Cl-covered Si(001)-(2×1) whose reaction site has one Ge atom directly underneath, reaction SiH4(g) + Cl* → H* + SiH3Cl(g) (exchange with a surface group; the two bonds swap partners) at a surface Si atom, 2.36 nm² supercell by ωB97M-V//r²SCAN+rVV10 with a CCSD(T) cluster correction (remark: not checked against measurements) => barrier height referenced to the adsorbed state 1.74 eV, transition-state energy relative to the separated reactants 1.59 eV, reverse reaction barrier relative to the adsorbed product state 1.66 eV
a-SiO2 surface, OH coverage 4.1 nm⁻², etch step (*O)2SiF(OH) + HF(g) + NH3(g) → (*O)SiF2(OH) + *OH + NH3(g) (HF breaking the Si-O back bond, with NH3 as the proton's relay), site with one Si atom initially bonded to one F (1.59 Å) and three O (1.59, 1.61, 1.63 Å), 1.45 nm² surface cell by RPBE//r²SCAN+rVV10 (remark: r2SCAN+rVV10 missed its lab check on barriers; one patch of a glass that a learned potential made; one site of one small amorphous model; the reference surface relaxed to a lower form; the surface is metastable, as it has a lower form) => E(TS) − E(adsorbed state) 0.64 eV, transition-state energy relative to the separated reactants -0.09 eV, barrier for the reverse step, starting from an intermediate 0.02 eV
model native oxide of Mo: a-MoO3, 4.1 OH nm⁻², reaction Ru(C6H6)(chd) → Ru(C6H6)* + chd (Ru(C6H6)(chd) = (benzene)(1,3-cyclohexadiene)ruthenium), surface cell area 1.46 nm² by optB88-vdW//r²SCAN+rVV10 (remark: r2SCAN+rVV10 missed its lab check on barriers; a lower path may exist; from a constrained structure, not a true saddle; one patch of a glass that a learned potential made) => surface reaction barrier starting from the adsorbed state 1.67 eV, transition-state energy relative to the separated reactants -0.25 eV
a-Si3N4 with an areal density of 4.3 per nm² for NH2 and 4.3 per nm² for NH, reaction N-H* + Mo(PhEt)2 → N-Mo(PhEt)(PhEt·H)* (Mo(PhEt)2 = bis(ethylbenzene)molybdenum), surface cell area 1.16 nm² by optB88-vdW//r²SCAN+rVV10 (remark: r2SCAN+rVV10 missed its lab check on barriers; a lower path may exist; crowded by its periodic images; its edge-sharing tetrahedra may be unusually reactive; one patch of a glass that a learned potential made; the slab has a lower form) => surface reaction barrier starting from the adsorbed state 1.85 eV
vitreous Zn2SiO4, reaction Si-O + HF → Si-F + H-O of one molecule with one Si-O bond, for one 1.64 Å Si–O bond chosen for a low-energy transition state, attacked Si bonded to 4 O, leaving O bonded to 1 Si and 2 Zn at 108° and 125° to that bond by PBE0-D3(BJ) on r²SCAN+rVV10 geometries (remark: barely checked against measurements; a learned potential made the glass; other bonds change too; probably about 0.2 eV too low, to judge by coupled cluster on molecules; the search is unsure in glasses with a metal; the molecule is no longer intact at the start; a higher saddle may lie on the way) => activation energy E_a from the lowest-energy pre-reaction state at the bond 0.64 eV
amorphous HfO2 with 6.7×10¹⁴ F atoms/cm², etch step *HfF5 + HCl(g) → *HfF5-Cl + H (on 1 O) (HCl splitting its H-Cl bond), at a site where one Hf atom starts bonded to F at 1.89, F at 2.06, F at 2.09, F at 2.15, F at 2.16, O at 1.96 Å, 1.19 nm² cell by RPBE//r²SCAN+rVV10 (remark: not checked against measurements; one patch of a glass that a learned potential made; one site of one small amorphous model; the surface is metastable, as it has a lower form) => E(TS) − E(adsorbed state) 0.33 eV, transition-state energy relative to the separated reactants 0.45 eV, activation energy of the reverse reaction 0.24 eV, largest cumulative energy rise between any state and a later one on the reaction pathway 0.45 eV
hydroxylated hexagonal La2O3(0001) with a surface OH concentration of 10.0 × 10¹⁴ cm⁻², reaction O-H* + AlMe2(OiPr) → O-AlMe(OiPr)* + CH4 (first ligand exchange), 1.20 nm² supercell by r²SCAN+rVV10 (remark: this method missed its lab check on barriers; a higher saddle may lie on the way) => barrier height referenced to the adsorbed state 0.83 eV, transition-state energy relative to the separated reactants -2.13 eV, reverse reaction barrier relative to the adsorbed product state 1.76 eV
germanium (100) surface in the 2×1 reconstruction with one hydrogen atom at each end of every dimer, etch step (*Ge)2(*GeH)GeH + HBr(g) → (*Ge)2(*GeH)GeBr + H2(g) (HBr replacing H), cell area 1.28 nm² by rev-vdW-DF2//r²SCAN+rVV10 (remark: r2SCAN+rVV10 missed its lab check on barriers; a lower path may exist) => E_act (adsorbed reactants → TS) 0.91 eV, transition-state energy relative to the separated reactants 0.70 eV, activation energy of the reverse reaction starting from the adsorbed products 1.67 eV, largest forward energy span between any two states of the reaction profile, including desorption 0.91 eV
H-terminated Si(111) with one H per top-layer Si atom, etch step (*Si)SiHF2 + HF(g) + H2O(g) → *SiH + H2O(g) + SiHF3(g) (HF breaking the last Si-Si back bond, with H2O as the proton's relay), 1.15 nm² supercell by ωB97M-V//r²SCAN+rVV10 (remark: r2SCAN+rVV10 missed its lab check on barriers) => E(TS) − E(adsorbed state) 1.17 eV, transition-state energy relative to the separated reactants 0.38 eV, activation energy of the reverse reaction, measured from the adsorbed products 2.18 eV
amorphous Al2O3 surface bearing 7.2 OH groups per nm², reaction iPrOH → OiPr* + H* (by O-H scission; iPrOH = isopropanol), surface cell area 1.11 nm² by optB88-vdW//r²SCAN+rVV10 (remark: r2SCAN+rVV10 missed its lab check on barriers; one patch of a glass that a learned potential made; the slab has a lower form) => surface reaction barrier starting from the adsorbed state 0.58 eV, transition-state energy relative to the separated reactants -0.69 eV
m-ZrO2(-111) surface hydroxylated with 4.5 bridge-bonded OH per nm², reaction O-H* + O-Hf(NMe2)3* → (O)2Hf(NMe2)2* + HNMe2 (later ligand exchange; following O-H* + Hf(NMe2)4 → O-Hf(NMe2)3* + HNMe2; the grafted Hf is bonded to two O of the surface), 1.33 nm² supercell by ωB97M-V//r²SCAN+rVV10 (remark: r2SCAN+rVV10 missed its lab check on barriers; may be largely strain) => forward reaction barrier, E_a,fwd 1.39 eV, reverse reaction barrier relative to the adsorbed product state 1.13 eV
bare Ru(0001) surface, reaction ethanedithiol → C2H5S2* + H* (by C-H scission; ethanedithiol = 1,2-ethanedithiol), surface cell area 1.01 nm² by r²SCAN+rVV10 (remark: this method missed its lab check on barriers) => surface reaction barrier starting from the adsorbed state 0.47 eV, transition-state energy relative to the separated reactants -2.50 eV